Calculated properties

## C [Fd-3m], Mg on C's site next to a vacancy of C, net spin 3 μB at charge -1 and 2 μB at charge -2
HSE06 results
remark: the spin is unsure
total mass-weighted distortion ΔQ (-1/-2): 0.40 amu^½ Å
largest shift in atomic position between the relaxed -1 and -2 charge states: 0.04 Å

## second intermediate in the aqueous cleavage of the Si-H bond of SiH(NH2)2-H (a cluster model of hydrogen-rich nitride or polysilazane) by HF2⁻, 3 further explicit waters, etchant at 1 mol/L, associative path; at this point: adduct
ωB97M-V/SMD//B3LYP-D4 results
WBI(Si–H_leaving): 0.79
IAO partial charge of the central Si: 1.32 e
net atomic charge of the leaving H from IAO population analysis: -0.30 e

## wurtzite GaN co-doped with Zn (25% of cation sites) and Ge (25% of cation sites), zero pressure, one Ga24Zn12Ge12N48 SQS
PBEsol results
remark: not checked against measurements
electromechanical coupling factor kt²: 1.1 %

## a-Si3N4 with NH2 and NH surface densities of 4.3 and 4.3 nm⁻², band of the antisymmetric N-H stretch of hydrogen-bonded NH2 bonded to Si (one mode per cell) at the reacting site after the step N-H* + Hf(NMe2)4 → N-Hf(NMe2)3* + HNMe2, A_cell = 1.2 nm²
PBEsol results
remark: one small patch, and a learned potential made the glass; the product may have lower forms
mean bond length ⟨r⟩ of the stretching bonds: 1.018 Å

## cubic boron nitride, C_B-V_N pair, charge +1, spin 1/2, about C3v symmetry, nucleus: C with 3 N at 1.47 Å, part of the defect and with the most spin
PBEsol on HSE06 geometries results
isotropic ¹³C hyperfine coupling constant: 339 MHz
¹³C anisotropic hyperfine parameter b (A∥ = a + 2b): 56.5 MHz
net spin within the atom's Voronoi cell: 0.508 electrons

## reaction PtF6(g) + 2 NH3(g) → Pt(s) + N2(g) + 6 HF(g)
optB88-vdW//rev-vdW-DF2 results
remark: this method missed its lab check, putting depositions too far uphill
reaction energy (electronic): -6.72 eV
reaction free energy at 200 °C with each gas at 1 bar: -9.55 eV
reaction free energy at 300 °C with each gas at 1 bar: -10.09 eV
reaction free energy at 400 °C with each gas at 1 bar: -10.63 eV

## zb-GaN:Be,Ge with Be on 8.33% and Ge on 8.33% of cation sites, zero pressure, one Ga40Be4Ge4N48 SQS
r2SCAN+rVV10 results
volume per cation site: 21.94 Å3

## B substituting for Si at the Σ3 (111)[1-10] symmetric tilt boundary in fluorite NiSi2, most compressed Si substitutional site, solute coverage 1/0.88 nm⁻²
r2SCAN results
remark: not checked against measurements
solute segregation energy, referenced to a substitutional site in bulk NiSi2 (negative values favour segregation): 0.04 eV

## bare tetragonal SrTiO3(001), SrO-ended, ordered monolayer of the carboxylic acid C9H18O2 (R-COOH → RCOO* + H*, R = octyl, H* on a surface anion), 4.95 molecules per nm², 3 per cell
rev-vdW-DF2 results
remark: not checked against measurements
reaction energy per molecule relative to the uncoated surface and gas-phase molecules (negative = favorable): -2.55 eV
SAM formation energy per area vs the unfunctionalized surface and gas-phase precursor (favorable when negative): -12.6 eV/nm²

## zinc-blende aluminum monophosphide [F-43m], Sc_Al center, each chemical potential set to the energy per atom of the pure element
HSE06 results
remark: a hybrid suits this metal reservoir poorly; not checked against measurements
formation energy ΔE_f with the Fermi level at the center of the bandgap: -0.33 eV
most stable charge state with the Fermi level at midgap: 0.00 e
E_f(q = 0, E_F = E_VBM): -0.33 eV

## dangling bond on a silicon atom with two Si and one O nearest neighbors, in the vicinity of the HfO2/Si(001) interface, 0.4 Å into the Si from interface 1, the upper (001) face of Si against HfO2, total charge 0, reaction: Si-F + H2O → Si-OH + HF
HISS results
remark: one path at one site in one model; an end point may not be fully relaxed; more than one step, with one saddle converged; not checked against measurements
E_a,fwd: 0.83 eV

## amorphous indium-zinc oxide (5:1 In:Zn), O atom (bonded to 4 In; 2.44 Å from the defect) at an O vacancy holding two H (charge 0; as two H on metals; the missing O was bonded to 3 In; nearest metals In at 2.0 Å, In at 2.3 Å, In at 2.5 Å, Zn at 2.9 Å and In at 3.4 Å)
HSE06 on r2SCAN geometries results
remark: such values missed their lab check; a learned potential made the glass
C_Q(¹⁷O): -2.01 MHz

## interstitial O near the interface of Al2O3 on 4H-SiC(0001), 0.4 Å into the amorphous Al2O3 from interface 2, the C face, (000-1), of 4H-SiC against Al2O3, bonded to 1 C + 2 Si at charge +2, bonded to 1 Al + 1 C at charge -2
TASK results
remark: one site in one model; its depth differs with its charge; the same calculation in HSE06 missed its lab check
effective electron correlation energy, U_eff, of the defect in charge state +1: -0.86 eV

## Si(111), with one H on each top Si atom, after 5.2 exchanges per nm² of H for F, one impact of a neutral 50 eV Ar atom, incident along the normal, aimed at a point 0.1 Å from the highest Si atom, on a line that passes 0.10 Å from H 1.5 Å above the top and 0.10 Å from Si at the top, slab at 0 K, depths below the host's highest atom, negative above it
r2SCAN molecular dynamics results
remark: one trajectory, not a mean
depth coordinate of the projectile at time 0.8 fs: -4.42 Å
depth coordinate of the projectile at time 5 fs: -3.78 Å
depth coordinate of the projectile at time 9.2 fs: -3.13 Å
depth coordinate of the projectile at time 13.4 fs: -2.49 Å
depth coordinate of the projectile at time 16.7 fs: -2.04 Å
depth coordinate of the projectile at time 18.2 fs: -1.85 Å

## cobalt metal (Co) [P63/mmc], self-supporting film (orientation (0001), thickness 0.79 nm), slab of 4 atomic layers, ordered H adlayer (9.6 atoms/nm²) on the top surface, 300 K, transport along [11-20]
RPBE on rescaled PBEsol geometries results
remark: not checked against measurements
Sharvin conductance per unit width with E_F shifted by -0.2 eV: 9.20 G₀/nm
Sharvin conductance per unit width with E_F shifted by -0.1 eV: 9.07 G₀/nm
Sharvin conductance per unit width with E_F shifted by +0.1 eV: 10.8 G₀/nm
Sharvin conductance per unit width with E_F shifted by +0.2 eV: 11.5 G₀/nm

## amorphous In-Zn oxide (In:Zn = 1:2), O atom (bonded to 4 In at 2.15 to 2.30 Å), defect-free, quenched sample 4
HSE06 on r2SCAN geometries results
remark: such values missed their lab check; a learned potential made the glass; the sign means little, as η is near 1
C_Q(¹⁷O): -2.00 MHz

## ReCoB [Pnma]
r2SCAN results
remark: not checked against measurements; the lattice has imaginary phonons at 295 K in one or more functionals
ballistic conductance per unit area across the (111) plane: 0.651 ×10¹⁵ S/m²
orientation-averaged ballistic conductance per unit area: 0.554 ×10¹⁵ S/m²

## Si0.5Ge0.5 grown pseudomorphically on Si(001), Ge atom (bonded to 2 Si at 2.42 Å and 1 Ge at 2.52 Å; 2.1 Å from the defect's centre; 0.8 Å into the Si0.5Ge0.5 from the interface) at a Ge vacancy (charge -1; spin moment 1 μB; 2.1 Å into the Si0.5Ge0.5 from the interface) in a stack
PBEsol ΔSCF on HSE06 geometries results
remark: atoms' shifts narrowly missed their lab check; one small model of the interface
ΔE_init(Ge 2p) relative to the mean binding energy inside defect-free Si0.5Ge0.5: -0.54 eV
Ge 2p CLS, final-state term (zero at the mean line inside defect-free Si0.5Ge0.5): -0.20 eV

## Rh(acac)(CO)2(a) → Rh(CH3C(O)CHC(CH2)O)(CO)2(a) + H(a) over Rh(211) with 11.2 nm⁻² of preadsorbed B, 1.78 nm² cell, acac: acetylacetonate
RPBE//rev-vdW-DF2 results
E_TS relative to the gas-phase reactant: -0.29 eV

## GaN capped with SiO2 on its polar surfaces, added O atom (bonded to 3 Ga at 1.89 to 1.90 Å; 1.0 Å into the GaN from the interface at the N face (000-1) of GaN) at an N dangling bond (backed by three Ga) with O in place of the N (charge 0; 1.0 Å into the GaN from the interface at the N face (000-1) of GaN) in a stack
r2SCAN ΔSCF on HSE06 geometries results
remark: atoms' shifts narrowly missed their lab check; one small model of the interface; includes this model's interface dipole
ΔBE(O 1s) vs. the interior mean of defect-free amorphous SiO2: -0.52 eV

## gas-phase dissociation AsMe2(OtBu) → AsMe2 + OtBu
PBE0-D3(BJ)//ωB97X-D3(BJ) results
remark: not checked against measurements
bond dissociation energy (BDE) at 0 K: 2.97 eV

## a bilayer of PtSSe (S-Pt-Se from the bottom) on PtSe2 in AbC AbC stacking, sites lettered from the bottom, anions in capitals, strained to a common lattice
rev-vdW-DF2 results
remark: not checked against measurements; sensitive to the choice of valence shells
perpendicular distance between facing atomic planes of neighbouring layers: 2.443 Å

## (11-20) surface of α-AlF3, ligand transfer F* + B(CH3)3 → CH3* + BF(CH3)2, which hands CH3 to a top Al atom (originally bonded to 5 F), A = 1.39 nm² per surface cell
ωB97M-V//r2SCAN+rVV10 results
remark: r2SCAN+rVV10 missed its lab check on barriers
energy barrier from the adsorbed state: 0.43 eV
E_TS − E_separated reactants: -0.25 eV
barrier for the reverse step, starting from the adsorbed products: 0.27 eV

## c-diindium trioxide, Gd_In center, neutral defect on the C2 indium site
r2SCAN results
distance between Gd and its 2 nearest O neighbours: 2.22 Å
radial force constant k_r between Gd and each of its 2 nearest O neighbours: 6.2 eV/Å²
gadolinium–oxygen separation for the 3rd to 4th closest neighbouring oxygen atoms: 2.27 Å
k_stretch(Gd–O) for the 3rd–4th nearest O: 5.2 eV/Å²
Gd–O distance (5th to 6th nearest O atoms): 2.33 Å
Gd–O stretching force constant for the 5th to 6th nearest O atoms: 3.5 eV/Å²

## bare Ta(110), Mo atom (bonded to 4 Ta of the surface) of reacted MoCl5 (split into Mo (on Ta) and 5 × Cl (on Ta)), coverage 0.81 per nm²
RPBE ΔSCF on r2SCAN+rVV10 geometries results
remark: not checked against measurements; other products may be lower; less sure for a transition metal in a compound
Mo 3d5/2 core-level shift vs. Mo bonded to 6 C in gaseous molybdenum hexacarbonyl (adsorbate-free surface work function added): -3.34 eV

## isolated Al adatom at the A-type step (square microfacet) of Os(0001)
transition-state theory on PBEsol with r2SCAN+rVV10's prefactor results
remark: the same calculation in r2SCAN+rVV10 missed its lab check on barriers; only a scale, as the barrier is under 3 kT
single-path rate of adatom descent at the step via the hopping mechanism at 400 °C: 2.4e+11 s⁻¹

## Si0.5Ge0.5(100)-(2×1):H with one H per dimer atom, C atom (in C6H18AlN3; bonded to 3 H and N; C-N 1.49 Å; one of 2 alike) of reacted Al(NMe2)3 (inserted into a surface Ge-Si bond), surface coverage 0.82 nm⁻²
r2SCAN+rVV10 results
remark: one random arrangement of the alloy; other products may be lower
min. C-H bond distance: 1.09 Å
length of the longest carbon–hydrogen bond: 1.10 Å
vertical distance above the highest heavy atom of the adsorbate-free surface: 2.4 Å

## hydroxylated α-Al2O3(0001), with 15.3 bridging OH per nm², reaction O-H* + (O)2BCl* → (O)3B* + HCl (later ligand exchange; following O-H* + BCl3 → O-BCl2* + HCl and then O-H* + O-BCl2* → (O)2BCl* + HCl; the grafted B is bonded to two O and one OH of the surface), 1.37 nm² cell
r2SCAN+rVV10 results
remark: not checked against measurements
reaction energy including product desorption: 0.39 eV
ΔE(ads. products), pre-desorption reaction energy: -0.14 eV
desorption energy of the volatile product: 0.54 eV

## ferroelectric Pca2_1 Hf0.5Zr0.5O2(001) film sandwiched between Mo(110) electrodes under short-circuit conditions, 8 cation planes thick, ordered alloy, bcc Mo strained to fit the film, abrupt single-domain model, polarization counted from cubic fluorite, with Zr in place of all the outermost cations at its top interface, at the bottom electrode
LDA on r2SCAN+rVV10 geometries results
remark: the same calculation in r2SCAN+rVV10 missed its lab check; includes any change in the interface's bonding
n-type SBH difference between polarization states (away from minus toward the electrode): 0.14 eV

## reaction RuCp2(g) + 8/3 HCHO(g) → Ru(s) + 5 C2H2(g) + 8/3 CO(g) + 8/3 H2(g)
CCSD(T) with measured sublimation enthalpies results
ΔH_298K for the reaction: 9.55 eV

## MFM capacitor at 0 V (ferroelectric: Pca21 Hf0.5Zr0.5O2 (001), both electrodes: Si-terminated CoSi2 (001)), 8 cation planes thick, ordered alloy, fluorite-type CoSi2 strained to fit the film, abrupt single-domain model, polarization counted from cubic fluorite, with 1/2 O added for each outermost cation at its top interface, at the bottom electrode
LDA on r2SCAN+rVV10 geometries results
remark: the same calculation in r2SCAN+rVV10 missed its lab check; the electrode is strained by up to 5.1%; includes any change in the interface's bonding
n-type SBH difference between polarization states (away from minus toward the electrode): -0.24 eV

## bare W(110) slab, Si atom (in Cl3Si; bonded to 3 Cl, and to 3 W of the surface) of the adsorbed product of the step SiCl4 → SiCl3* + Cl*, surface coverage 0.88 nm⁻²
RPBE ΔSCF on r2SCAN+rVV10 geometries results
remark: not checked against measurements; the product may have lower forms
work-function-corrected Si 2p3/2 binding energy shift vs. Si with 4 bonded Cl neighbours in SiCl4 vapour (Φ of the adsorbate-free surface added): -3.98 eV